{"compound": "Ta2Mn", "space_group": "I4/mmm", "method": "vdW-DF-cx", "elastic Debye temperature θD [K]": 353.6}
{"compound": "ZrCoNi", "space_group": "Cmcm", "system": "on the lattice of TaCoNi", "method": "r²SCAN", "elastic Debye temperature θD [K]": 405.3}